HSE06 with spin–orbit coupling predicts that electrons in the conduction band of magnesium tungsten oxide Mg2WO5 in Cmcm has a Seebeck coefficient at 300 K (doping 1e+18 per cm³) of -547 μV/K, a Seebeck coefficient at 300 K (doping 1e+19 per cm³) of -350 μV/K, a Seebeck coefficient at 300 K (doping 1e+20 per cm³) of -167 μV/K and a Seebeck coefficient at 300 K (doping 1e+21 per cm³) of -48 μV/K.

r²SCAN with spin–orbit coupling predicts that holes in BaTaO2N in P4/mmm (remark: The undoped crystal's own electrons and holes change the coefficient by 10 μV/K or more up to 10¹⁹ per cm³ at 900 K, and the second set's often at heavier doping and lower temperature too. Those values hang on the gap, and on giving electrons and holes the same relaxation time. r2SCAN usually makes a gap too narrow. HSE06 gives these bands a gap of 1.43 eV) has a Seebeck coefficient at 300 K (doping 1e+18 per cm³) of 420 μV/K, a Seebeck coefficient at 300 K (doping 1e+19 per cm³) of 232 μV/K, a Seebeck coefficient at 300 K (doping 1e+20 per cm³) of 105 μV/K and a Seebeck coefficient at 300 K (doping 1e+21 per cm³) of 71 μV/K.